compound; space group; system; method; remark; result
hydroxylated α-cristobalite SiO₂(101) (single silanols, 4.9 OH/nm²); -; "band of the bend of OH bonded to Hf (mixed with the Hf-O stretch of OH bonded to Hf; torsion of OH bonded to Si; one mode per cell) at the reacting site after the step Hf-O-H* + InMe3 → Hf-O-InMe2* + CH4 (earlier: HfCl4 binds at O-H and loses Cl as HCl, then H2O replaces the grafted group's Cl with OH, releasing HCl (three times)), slab model with a cell area of 1.6 nm²"; r²SCAN+rVV10; the product may have lower forms; relative contribution of the named vibration to the band 48 %
the intermediate in the aqueous cleavage of the Ga-P bond of Ga(OH)2(H2O)-PH2 (a cluster model of GaP) by water; -; "2 further explicit waters, in pure water, hydrolysis; at this point: with the bond whole and no new group other than water on the metal"; B3LYP-D4/C-PCM; -; gallium–phosphorus separation along the bond to the leaving group 2.837 Å
Ge(111), with one H on each top Ge atom; -; etch step (*Ge)SiH2Cl + HCl(g) → *GeH + SiH2Cl2(g) (HCl breaking the last Si-Ge back bond), 1.25 nm² cell; HSE06-D3(BJ)//r²SCAN+rVV10 with a ωB97M-V cluster correction; r2SCAN+rVV10 missed its lab check on barriers; "activation barrier relative to the adsorbed reactants 1.66 eV; saddle-point energy relative to the separated-reactant asymptote 1.45 eV; energy barrier for the back reaction from the adsorbed product complex 2.19 eV"
gas-phase reaction AlCl₃ + HBr → AlBrCl₂ + HCl; -; -; PBE0-D3(BJ)//ωB97X-D3(BJ); -; ΔH of reaction at 298 K -0.1 kJ mol⁻¹
thermal ALD of MoSi2 on Si-terminated hexagonal MoSi2(10-11) from Mo((CH3)3CN)2(N(CH3)2)2, then SiH3N(CH3)2; -; doses: 10 Pa for 2 s then 100 Pa for 10 s, with 5 s purges; a mean-field microkinetic model on optB88-vdW//rev-vdW-DF2 (worse than guessing on published processes); "this model missed its lab check; growth from the precursor alone may be false; the model has no sink for the precursor's carbon, so any that stays limits growth; saturation is unsure, as dense layers rebuild the surface; no growth of MoSi2, with solid C favoured; that may be false, as this functional puts deposition too far uphill"; "net Mo growth per cycle at 200 °C 0.00 atoms/nm²; net Si growth per cycle at 200 °C 0.012 atoms/nm²"
NH₂NH* on Cl-precovered Rh(211), 5.6 Cl nm⁻²; -; periodic surface cell of 1.07 square nanometres; rev-vdW-DF2; -; "nearest surface Rh distance from adsorbate N 2.03 Å; longest intra-adsorbate N-H bond length 1.05 Å; intra-adsorbate N–N bond length 1.44 Å"
rutile titanium dioxide; P4₂/mnm; point defect Ir_Ti, charge +3, spin 1, about D2h symmetry, nucleus: O with 3 Ti at 1.94 to 2.00 Å, 4.56 Å from the atom with the most spin, mean of 8 alike; DD-PBE0 on HSE06 geometries; "the ground state is unsure; the sign means little, as η is near 1"; CQ(¹⁷O) -1.27 MHz
bare Co(0001); -; "surface Co atom (bonded to 9 Co, and to Ru of the adsorbate; 0.1 Å above the adsorbate-free surface's top heavy atom; one of 2 alike) beside intact adsorbed (benzene)(1,3-cyclohexadiene)ruthenium, coverage 1.19 per nm²"; r²SCAN+rVV10; partly dissociated, with a bond stretched by over 18%; "d_min(Co–Co) 2.42 Å; maximum bond distance r_max(Co–Co) 2.49 Å; r(Co_surf–Ru_ads) 2.74 Å"
fluorinated bixbyite Y2O3(111), with 3.1 bridging F per nm²; -; etch step *YF + HCl(g) → *YF-Cl + H (on 1 O), where Cl is shared with Y and Y (HCl splitting its H-Cl bond), at a site with one Y that starts bonded to O at 2.21, O at 2.27, O at 2.30, O at 2.32, O at 2.34 and F at 2.40 Å, 1.94 nm² cell; r²SCAN+rVV10; -; ZPE(product) − ZPE(separated reactants) 0.16 eV
ordered ZnSe₀.₂₅S₀.₇₅; P-43m; point defect Siᵢ, chemically ordered alloy; DD-RSH-CAM; -; "distance between Si and its nearest neighbor S in the +2 charge state 2.24 Å; distance between Si and its nearest neighbor S in the 0 charge state 2.06 Å; distance between Si and its nearest neighbor S in the -1 charge state 2.13 Å"
gaseous PtCl2(tmeda)⁻; -; doublet, in loosely held pieces, anion of: dichloro(tetramethylethylenediamine)platinum; ωB97X-D3(BJ); -; "Pt partial atomic charge (Hirshfeld) -0.04 e; net charge on each Cl atom from Hirshfeld population analysis -0.40 e; Hirshfeld spin population on the Pt atom 0.81; Hirshfeld spin on each Cl 0.10"
silicon (100) surface (2×1) whose dimers each carry one hydrogen atom and one OH group, with all the groups on the same side of the row; -; "F atom (in F2S, which has no bond to the surface; bonded to S; one of 2 alike) of reacted SF4 (split into F2S (with no bond to the surface) and 2 × F (on Si)), surface coverage 0.85 nm⁻²"; r²SCAN ΔSCF on r²SCAN+rVV10 geometries; "not checked against measurements; the surface is metastable, as it has a lower form; other products may be lower"; initial-state contribution to the F 1s core-level shift relative to F bonded to S in gaseous SF₄, a mean over 4 such atoms -0.18 eV